Q: What does HISS give for C_O defect near the interface between amorphous SiO2 and the amorphous InGaZnO4 beneath it (2.5 angstroms inside the InGaZnO4 (amorphous) from interface 2) (remark: one site in one model; one charge is only metastable; the glass itself may hold the carrier; includes a wider rearrangement of the stack; an unsure charge correction; its depth differs with its charge; the same calculation in HSE06 missed its lab check)?
A: The +4/+3 CTL referenced to the VBM of amorphous InGaZnO4 is 4.19 eV.

Task: estimate the TASK result for O vacancy with added N near the amorphous Al2O3/amorphous InGaZnO4 interface (0.6 angstroms inside the Al2O3 (amorphous) from interface 1) (remark: one site in one model; the passivant doesn't stay bonded at the defect; includes a wider rearrangement of the stack; an unsure charge correction; its depth differs with its charge; the same calculation in HSE06 missed its lab check).
Answer: +5/-1 CTL referenced to the VBM of amorphous InGaZnO4 0.90 eV